Computed values

Within r2SCAN molecular dynamics, a primary knock-on gallium atom in cubic GaSb [F-43m, no. 216] (one 7.57 eV recoil event along [0.27 -0.77 1] in a 144-atom cell at 0 K, 4-fold coordinated by Sb, launched 48° from the vector to a bonded neighbour, initial line of flight passing 1.1 Å from the Ga atom 4.2 Å ahead) is found to have a displacement of the primary knock-on atom from its lattice site at 5.19 fs of 0.24 Å, a displacement of the primary knock-on atom from its lattice site at 7.68 fs of 0.35 Å, a displacement of the primary knock-on atom from its lattice site at 12.78 fs of 0.57 Å, a displacement of the primary knock-on atom from its lattice site at 18.13 fs of 0.79 Å, a displacement of the primary knock-on atom from its lattice site at 26.81 fs of 1.12 Å and a displacement of the primary knock-on atom from its lattice site at 39.38 fs of 1.55 Å.

the elementary step Al(CH3CH(CH2)CH3)2(CH2CHCH2)* → Al(CH3CH(CH2)CH3)2* + CH2CHCH2* on the Al-terminated Ni2Al3(10-11) surface was studied in r2SCAN+rVV10//rev-vdW-DF2 (remark: this method puts whole depositions too far uphill), where its reaction energy with each species adsorbed separately equals -0.53 eV.

An ordered alloy formed by replacing 1 out of every 16 Cu atoms with Sb in Cu [Fm-3m, no. 225] (neutral Im-3m Cu15Sb cell, [110] uniaxial tensile loading, all other stresses relaxed to zero) was studied in RPBE, where its tensile Cauchy stress σ at a strain of 1% equals 0.97 GPa, its tensile Cauchy stress σ at a strain of 2.5% equals 2.04 GPa, its tensile Cauchy stress σ at a strain of 5% equals 3.13 GPa, its tensile Cauchy stress σ at a strain of 5.6% equals 3.26 GPa, its tensile Cauchy stress σ at a strain of 6.2% equals 3.36 GPa and its tensile Cauchy stress σ at a strain of 7.5% equals 3.44 GPa.

Within GGA-PBEsol, the band of the Al-O stretch of OH bonded to two Al (mixed with the antisymmetric Si-C stretch of CH3 bonded to Si; 2 modes per cell) at the reacting site before the step O-H* + O-SiMe2(NMe2)* → (O)2SiMe2* + HNMe2 (earlier: SiMe2(NMe2)2 binds at O-H and loses NMe2 as HNMe2) on hydroxylated α-Al2O3(0001) slab bearing 15.3 bridging OH per square nanometer of surface (slab model with a cell area of 1.4 nm²) (remark: such values missed their lab check in r2SCAN+rVV10) is found to have a harmonic band position averaged over modes with intensities as weights of 642 cm⁻¹.

Within r2SCAN on r2SCAN+rVV10 geometries, a surface O atom (bonded to H and Ga, and to Ga of the adsorbate; donating an H bond to O; 0.5 Å below the adsorbate-free surface's top heavy atom; one of 2 alike) beside the adsorbed product of the step O-H* + O-GaEt2* → (O)2GaEt* + C2H6 (earlier: GaEt3 binds at O-H and loses Et as C2H6) on OH-terminated β-Ga2O3(010) with 5.8 terminal and 5.8 bridging hydroxyls per nm² (adsorption density 0.73 nm⁻²) (remark: the product may have lower forms) is found to have a Bader charge on O in the ground state of -1.35 e, a Bader atomic charge q(O) in the core-hole final state, hole charge counted of -0.83 e and a max–min spread in initial-state O 1s chemical shifts among like atoms of 0.08 eV.

Mg on Hf's site next to Ti on Hf's site in HfZrO4 [Pc] (an ordered alloy, in its lowest form at each charge) was studied in r²SCAN (remark: not checked against measurements), where its lowest eigenvalue of the elastic dipole tensor in charge state 0 (positive for lattice expansion) equals -8.9 eV, its intermediate principal elastic dipole component, charge 0 (sign convention: positive = expansive) equals -3.6 eV and its maximum eigenvalue of the elastic dipole tensor P_ij for q = 0 (positive = expansive) equals 4.4 eV.

interstitial H in amorphous In-Sn-Zn oxide (In:Sn:Zn = 1:1:1) (mean over sites) was studied in DD-PBE0 + transition-state theory with r2SCAN prefactors (remark: a learned potential made the glass; not checked against measurements; only 5 of 18 sites gave a value; a larger cell would probably lower r2SCAN's barrier at some sites), where its log₁₀ Γ (Γ in s⁻¹), minimum-barrier hop from metal-bonded H to hydroxyl, charge -1, T = 100 °C equals 5.2, its log₁₀ Γ (Γ in s⁻¹), minimum-barrier hop from metal-bonded H to hydroxyl, charge -1, T = 250 °C equals 7.4 and its log₁₀ Γ (Γ in s⁻¹), minimum-barrier hop from metal-bonded H to hydroxyl, charge -1, T = 400 °C equals 8.7.

Within TASK on r2SCAN geometries, AlAs (F-43m) with Te replacing 1.56% of the As atoms (3.4×10²⁰ cm⁻³) (non-SOC calculation, ordered array of neutral impurities, host at its undoped r2SCAN lattice constants) (remark: not checked against measurements) is found to have a theoretical forbidden energy gap of the dopant-free host of 2.451 eV.